Within PBEsol ΔSCF on r2SCAN+rVV10 geometries, an N atom (bonded to 2 C and Ta; one of 3 alike) of intact adsorbed Ta(NMe2)5 on pristine β-Si₃N₄(0001) (coverage 0.67 per nm²) (remark: its lab check passed, but had no case like this; the surface is metastable, as it has a lower form; at best metastable, as a reacted form is lower) is found to have a N 1s core-level binding energy (CLBE, from the surface's pre-adsorption vacuum level, aligned to one measured peak) of 404.28 eV and a N 1s chemical shift referenced to the substrate's own N 1s line of 1.46 eV.
Within r2SCAN ΔSCF on r2SCAN+rVV10 geometries, an N atom (bonded to 2 C and Ta) of intact adsorbed Ta(NtBu)(NEt2)3 on Al₂O₃(0001) (α phase, clean surface) (coverage 0.73 per nm²) (remark: its lab check passed, but had no case like this; partly dissociated, with a bond stretched by over 18%) is found to have a N 1s core-level binding energy (CLBE, from the surface's pre-adsorption vacuum level, aligned to one measured peak) of 403.21 eV.
An N atom (bonded to 2 C and Zr; N-C 1.44 to 1.45 Å, N-Zr 2.05 Å) of intact adsorbed Zr(NMe2)4 on bare Cu(111) surface (coverage 0.67 per nm²) was studied in PBEsol ΔSCF on r2SCAN+rVV10 geometries (remark: its lab check passed, but had no case like this), where its EB(N 1s) (EF = 0, calibrated to one experimental line) equals 398.05 eV.
Within r2SCAN ΔSCF on r2SCAN+rVV10 geometries, an N atom (bonded to 2 C and Si) of intact adsorbed SiH2(NEt2)2 on dried amorphous SiO₂ substrate with exposed, strained silicon sites and 1.4 × 10¹⁴ free OH groups per cm² (coverage 0.69 per nm²) (remark: its lab check passed, but had no case like this; one small patch, and a learned potential made the glass; the surface is metastable, as it has a lower form; at best metastable, as a reacted form is lower) is found to have a N 1s core-level binding energy (CLBE, from the surface's pre-adsorption vacuum level, aligned to one measured peak) of 404.65 eV.
An N atom (in a molecule with no bond to the surface; bonded to 2 C and Ta; N-C 1.45 Å, N-Ta 1.98 Å) of intact adsorbed Ta(NMe2)5 on hydrogen-passivated Si(100)-2×1 surface with a single H on every dimer atom (coverage 0.85 per nm²) was studied in HSE06 ΔSCF on r2SCAN+rVV10 geometries (remark: its lab check passed, but had no case like this), where its N 1s core-level binding energy (CLBE, from the surface's pre-adsorption vacuum level, aligned to one measured peak) equals 402.70 eV.